Simulation summary

With DFT (r2SCAN), we obtain for SrIn₂Bi(100) (Pmmn, #59) (9.7 Å film) a nearest-neighbor distance averaged over all atoms of 3.152 Å, a z_max − z_min of the slab's atomic positions of 7.455 Å and a shortest nearest-neighbor distance of 3.003 Å.
Calculations on the neutral gallium vacancy (V_Ga) in CrGa₄ (Im-3m, #229) (25-atom cell, Ga-rich) with DFT (r2SCAN) yield an E_f of 3.25 eV.
Calculations on MgFe₄Sn₆ (I-42m, #121) with SevenNet-0 (machine-learned potential) yield a frequency of the lowest Γ-point optical mode (negative values denote imaginary frequencies) of -66.52 1/cm.
With DFT-PBEsol, we obtain for the neutral selenium vacancy (V_Se) (site 2 of 3) in TeSe₅ (C2, #5) (36-atom cell, Te-rich) an E_f of 1.05 eV.